TlBiO3 (space group Pbcm) was studied in r2SCAN (remark: without LO-TO splitting), where its highest phonon wavenumber at q = 0 (without LO–TO splitting) equals 702 cm-1. Within PET-OMat-S (machine-learned potential), Ti4GeSi7 (space group C2) (+1.2% uniaxial strain along [001]) is found to have a mean atomic volume of 14.5 Å3/atom.